DFT results

r²SCAN+rVV10 gives monoclinic (P21/c) ZrO2 with Ge on 12.5% of the cation sites, with the dopants filling adjacent cation planes in turn, normal to the polar phase's b axis (stress-free, Zr28Ge4O64 cell) (remark: the monoclinic phase is strongly distorted) a mass density of 5.818 g cm⁻³ and an effective frequency of the polar phonons of 349 cm-1.
ωB97M-V/SMD//B3LYP-D4 with 12 explicit outer waters predicts that aqueous [Zn(SO4)2(H2O)4]²⁻ (octahedral, singlet, ligand bound by 2 sulfuryl O; ligand, in any protonation state: sulfate) has a total IAO charge on the outer water molecules of -0.31 e.
r²SCAN+rVV10 gives the band of the symmetric Si-C stretch of CH3 bonded to Si (one mode per cell) at the reacting site after the step Si-H* + SiMe3(NMe2) → Si-SiMe3* + HNMe2 on H-terminated Si(110) (one H per surface Si atom) (lateral cell size 1.3 nm²) (remark: not checked against measurements; this method's intensities are noisy on Si and Ge, and weak ones by twofold or more; the product may have lower forms) an out-of-plane IR intensity per cell of 4.7 km/mol.
ωB97M-V//r²SCAN+rVV10 predicts that the reaction Hf(CO)* + CO(g) → Hf(CO)2* at a top Hf atom (originally bonded to 6 F) on HfF₄(100) (lateral cell area of 1.52 nm²) (remark: not checked against measurements) has a ligand uptake energy (negative = exothermic) of -0.32 eV.
HSE06 on r²SCAN geometries predicts that Mo interstitial in a-Si₂N₂O (charge q = +3, E_F − E_VBM = E_g/2, mean of the per-cell minimum-energy sites) (remark: not checked against measurements; a learned potential made the glass; the guest binds to a flaw of the glass in some cells) has a formation energy with μ_Mo set to the energy of an isolated Mo atom of 0.71 eV.
r²SCAN with HSE06 band edges predicts that O-site As in alpha-Ga₂O₃ (remark: the host's gap may be too narrow; this method missed its lab check) has a (+1/-1) transition level above the valence band of 3.37 eV and a (+1/-1) transition level below the conduction band of 1.27 eV.
HSE06 ΔSCF on r²SCAN geometries gives a Zn atom (neighbours O at 1.90, 1.92, 1.93 and 2.14 Å; nearest metal Zn at 2.84 Å; 2.73 Å from the defect) at interstitial H (charge +1; as a hydroxyl; nearest metals Ga at 2.5 Å, Zn at 2.7 Å, In at 2.8 Å, Ga at 3.4 Å and Ga at 3.4 Å) in amorphous In-Ga-Zn-O (In:Ga:Zn = 1:3:2) (remark: not checked against measurements; a learned potential made the glass; without the cell's charged background, about 0.2 eV higher per unit of positive charge) a core-electron binding energy shift ΔCEBE of Zn 2p from the Zn mean in the defect-free film of 0.28 eV.
a collision-limit estimate on ωB97M(2)//PBE0-D3(BJ) with Lindemann falloff gives the gas-phase reaction Al(C2H5)2(EtCp) → Al(cyclo[C(CH2)CHCHCHCH])(C2H5)2 + CH3 (remark: not checked against measurements) an upper bound on the rate constant as log10(k/s⁻¹), 300 °C, 100 Pa N₂ of -10.5.
GGA-PBEsol predicts that polar orthorhombic (Pca21) ZrO₂ with Sr on 3.12% of the cation sites and compensating vacancies on 1.56% of the O sites (film orientation (001), biaxial strain -3%, alloy model: one Zr₃₁SrO₆₃ SQS, domain state: single, tensor axes: 1 = long axis, 3 = P direction from the fluorite reference) (remark: not checked against measurements; functionals disagree widely) has an effective thin-film piezoelectric coefficient d33,f (substrate-clamped, along the surface normal) of -1.67 pm/V.
RPBE//rev-vdW-DF2 predicts that NH on the Si-terminated (101̄2) surface of NbSi₂ (remark: the same calculation in rev-vdW-DF2 missed its lab check; the surface itself rearranges) has a formation energy referenced to gas-phase NH₃ and H₂ of -0.51 eV.
optB88-vdW//rev-vdW-DF2 predicts that the reaction Ti(CH3CH(CH3)O)(CH3C(CH3)O)* → Ti(CH3CH(CH3)O)* + CH3C(CH3)O* on N/Ti-terminated TiN(100) (remark: this method puts whole depositions too far uphill) has a surface reaction energy ΔE, each adsorbate in its own cell of 2.03 eV.
PBE0-D3(BJ)//ωB97X-D3(BJ) predicts that the AsH₂ + H channel of gas-phase AsH₃ dissociation (remark: not checked against measurements) has a bond cleavage energy at 0 K of 3.04 eV.
HSE06 ΔSCF predicts that an O atom (bonded to 1 H at 0.97 Å and 3 Al at 1.98 to 2.10 Å; bonded to the added H; 1.7 Å into the amorphous Al2O3 from the interface) at an O vacancy with added 2 H (charge +4; 0.1 Å into the amorphous InGaZn4O7 from the interface) in a stack of amorphous Al₂O₃/amorphous InGaZn₄O₇ heterostructure (remark: atoms' shifts narrowly missed their lab check; one small model of the interface; includes a wider rearrangement of the stack; the passivant doesn't stay bonded at the defect; includes this model's interface dipole) has an O 1s core-level shift with respect to the mean binding energy in the interior of a-InGaZn₄O₇ without the defect of 3.39 eV.
HSE06-D3(BJ)//r²SCAN+rVV10 gives the reaction Hf(NMe2)4 → HfC8H24N4(H)* (in which the surface's O-H bond parts, with what it took from the surface in brackets; Hf(NMe2)4 = tetrakis(dimethylamido)hafnium) at a full inhibitor layer of (diethylamino)trimethylsilane (bound by SiMe3(NEt2) + H* → SiC3H9* + C4H11N; 2.5 per nm²), less one molecule per cell, on non-crystalline HfO₂ with 6.7 surface OH groups per square nanometer (lateral cell area: 1.19 nm²) (remark: not checked against measurements; one patch of a glass that a learned potential made) an E_TS relative to the separated reactants of -0.80 eV, an activation energy from the adsorbed state of 0.45 eV and a transition-state energy difference between the inhibited and uninhibited surfaces (inhibited − uninhibited, each at its best site) of 1.68 eV.
RPBE//rev-vdW-DF2 gives BI₃* → BI₂* + I* on Mo(110) already carrying 23.2 × 10¹⁴ B adatoms/cm² (simulation cell of 1.12 nm² in the surface plane) (remark: an adsorbed state may be short-lived) a barrier height from the adsorbed reactant to the transition state of 0.06 eV.
B2GP-PLYP-D3(BJ)//ωB97X-D3(BJ) gives gaseous SbH2I (name: dihydridoiodoantimony) (remark: not checked against measurements; probably a little low, as the bonds to iodine come out too short) a vertical EA of 0.28 eV and an anion VDE of 1.92 eV.